DFT results

1. PdNiSb in No. 216, antimony-site lead (Pb_Sb), 1/8 substitution: TPSS (remark: doubtful: it includes the strain energy of another functional's geometry) substitution energy 0.8 eV
2. ordered Ge₁.₅Si₂.₅C₃ in No. 1, carbon-site nitrogen (N_C) (site 6 of 6), 1/12 substitution: HSE06 (remark: doubtful: the cell isn't fully relaxed) substitution energy 0.0 eV
3. Ba₃BiO in No. 221, bismuth-site germanium (Ge_Bi), 1/8 substitution: r2SCAN+SOC (remark: doubtful) substitution energy 0.8 eV
4. h-TiAl₂, aluminum-site lithium (Li_Al) (site 1 of 3), 1/24 substitution: GGA-PBEsol substitution energy 0.7 eV
5. B2 RuSi, silicon-site lead (Pb_Si), 1/16 substitution: GGA-PBEsol substitution energy 4.1 eV
6. CdHg₂S₃ in No. 9, sulfur-site phosphorus (P_S) (site 3 of 3), 1/18 substitution: HSE06 (remark: doubtful: it includes the strain energy of another functional's geometry) substitution energy 2.1 eV
7. ordered CuAlSe₁.₅Te₀.₅ in No. 5, selenium-site bromine (Br_Se) (site 2 of 2), 1/12 substitution: r2SCAN+SOC (remark: doubtful: it includes the strain energy of another functional's geometry) substitution energy 2.0 eV
8. CuNiIrS₄ in No. 74, nickel-site cobalt (Co_Ni), 1/4 substitution: optB88-vdW (remark: doubtful: it includes the strain energy of another functional's geometry) substitution energy -0.3 eV
9. InGa4Al3N8 in Pm, O substituting for N (site 3 of 8), 1 in 16: PBEsol+D3(BJ) (remark: doubtful: it includes the strain energy of another functional's geometry) substitution energy -0.8 eV
10. ordered Cd₀.₁₂₅Zn₀.₈₇₅S in No. 6, zinc-site aluminum (Al_Zn) (site 4 of 7), 1/14 substitution: r2SCAN+SOC (remark: doubtful: it includes the strain energy of another functional's geometry) substitution energy 1.3 eV
11. NbAu₂ in No. 191, gold-site germanium (Ge_Au), 1/18 substitution: LDA (remark: doubtful: it includes the strain energy of another functional's geometry) substitution energy 0.9 eV
12. Hf₅In₃ in No. 193, hafnium-site zirconium (Zr_Hf) (8-fold site), 1/20 substitution: HSE06 (remark: doubtful: it includes the strain energy of another functional's geometry) substitution energy -0.2 eV
13. BiO₂ in No. 2, bismuth-site rhenium (Re_Bi) (6-fold site), 1/12 substitution: r²SCAN (remark: doubtful) substitution energy -3.7 eV
14. CuAl₇ in No. 123, copper-site lithium (Li_Cu), 1/4 substitution: GGA-PBEsol substitution energy 0.0 eV
15. Nb2Cr3Al in R-3m, In substituting for Al, 1 in 4: r²SCAN substitution energy 1.8 eV
16. Sr₃Ga₂Al₂ in No. 12, aluminum-site zinc (Zn_Al), 1/8 substitution: GGA-PBEsol substitution energy 0.1 eV